At the DFT-r2SCAN level, FePt2Ni (P4/mmm) shows a density of states within about 0.4 eV of the Fermi level of 0.585 states/eV per atom, a spin polarisation near the Fermi level of -52.57 % and a largest spin moment on one atom of 3.461 μB.
According to DFT-PBE, orthorhombic Sn8AuPt (C222, orthorhombic) (remark: doubtful) has a density of states within about 0.4 eV of the Fermi level of 0.415 states/eV per atom.
According to DFT-PBEsol, W3PdGe2Si3 (Fmm2) has a density of states within about 0.4 eV of the Fermi level of 0.540 states/eV per atom.
At the SCAN level, a sodium dopant on a hafnium site (Na_Hf) in hexagonal NbTaHf2N4 (P-6m2, hexagonal) (substitution level 1/8) shows a density of states within about 0.4 eV of the Fermi level of 0.278 states/eV per atom.
At the DFT-PBE level, a neutral Nb vacancy in HfNbO4 (P-4m2) (24-atom cell) shows a density of states within about 0.4 eV of the Fermi level of 0.252 states/eV per atom.
According to rSCAN, As substituting for Te in PtTe2 (P-3m1) (1 in 18) has a density of states within about 0.4 eV of the Fermi level of 0.314 states/eV per atom.
At the PW91 level, a palladium dopant on a nickel site (Pd_Ni) in orthorhombic NiPtCoFe (Pmmm, orthorhombic) (25% Pd-doped) shows a density of states within about 0.4 eV of the Fermi level of 0.792 states/eV per atom, a spin polarisation near the Fermi level of -41.99 %, a net spin moment of the cell of 22.05 μB and a largest spin moment on one atom of 2.858 μB.
According to DFT-PBE, a neutral carbon-site vacancy (V_C) (4-fold site) in hexagonal TaSiC2 (P63mc, hexagonal) (simulation box of 32 atoms) has a density of states within about 0.4 eV of the Fermi level of 0.308 states/eV per atom.
At the WC level, orthorhombic Zr3HfN4 (Fmmm, orthorhombic) shows a density of states within about 0.4 eV of the Fermi level of 0.311 states/eV per atom.
According to r2SCAN+rVV10, hexagonal Cu6RhIr (P-6m2, hexagonal) has a density of states within about 0.4 eV of the Fermi level of 0.778 states/eV per atom.
At the GFN1-xTB (tight binding) level, neutral selenium on the platinum site (Se_Pt) in 1T-PtSe2 (biaxial ε∥ = +1.5% on (0001), 27 atoms/cell) (remark: doubtful: the average over energy may be far from the value at the Fermi level itself, and can even change the other way) shows a density of states within about 0.4 eV of the Fermi level of 0.294 states/eV per atom.
At the r2SCAN+SOC level, B2 AlRh (Pm-3m, cubic) shows a density of states within about 0.4 eV of the Fermi level of 0.278 states/eV per atom.
At the revPBE level, a neutral vanadium-site vacancy (v_V) in hexagonal VMoS2Se2 (P-6m2, hexagonal) (simulation box of 24 atoms) shows a density of states within about 0.4 eV of the Fermi level of 0.258 states/eV per atom, a net spin moment of the cell of 0.031 μB and a largest spin moment on one atom of 0.012 μB.
According to DFT (LDA), GeSi2C3 (Cm) has a density of states within about 0.4 eV of the Fermi level of 0.201 states/eV per atom.
According to optB88-vdW, ε-HfH2 has a density of states within about 0.4 eV of the Fermi level of 0.205 states/eV per atom.
At the DFT-PBE level, Sn substituting for Al in RuAl (R-3m) (under -1.5% of biaxial strain in the (111) plane, 1 in 16) shows a density of states within about 0.4 eV of the Fermi level of 0.688 states/eV per atom.